DFT results

[PET-OMat-S (machine-learned potential)] CrCo2Al (110) (Fm-3m), 4.0 Å film: surface energy = 2.21 J/m2
[PET-OMat-S (machine-learned potential)] MoP (11-20) (P-6m2), 9.6 Å film: surface energy = 2.29 J/m2